{"compound": "monoclinic Ba(N3)2", "space_group": "C2/m", "method": "HSE", "calculated bandgap energy [eV]": 3.84}
{"compound": "K2TlTaS4", "space_group": "P21", "system": "no spin", "method": "r2SCAN+rVV10", "D_calc [g/cm3]": 4.34, "E_coh [eV atom⁻¹]": 4.35}
{"compound": "tetragonal Rb2PtO", "space_group": "P4/mmm", "method": "HSE", "enthalpy of formation [eV atom⁻¹]": -0.57}
{"compound": "orthorhombic TmPS", "space_group": "Pnma", "method": "HSE", "remark": "4f levels left out", "calculated bandgap energy [eV]": 0.55}
{"compound": "rhombohedral CuInTiO4", "space_group": "R3m", "method": "r²SCAN", "atomic volume [Å^3/atom]": 13.2}
{"compound": "tetragonal Rh5GaSn2", "space_group": "I4/mcm", "system": "non-spin-polarized", "method": "r²SCAN", "D_calc [g/cm3]": 10.96, "E_coh [eV atom⁻¹]": 4.90, "DOS(EF) [per eV per atom]": 0.829}
{"compound": "trigonal Li2ZrF6", "system": "gap: HSE06, wavelength: 410, thickness: 500", "method": "r2SCAN with independent particles and HSE06's gap, where absorption reaches 1 per μm", "remark": "by direct transitions alone, 0.09 eV above the indirect gap", "absorption onset (α = 1 μm⁻¹) [eV]": 9.13}
{"compound": "orthorhombic Cs2NaGaAs2", "space_group": "Ibam", "method": "r2SCAN+rVV10", "static dielectric constant ε0": 11.3}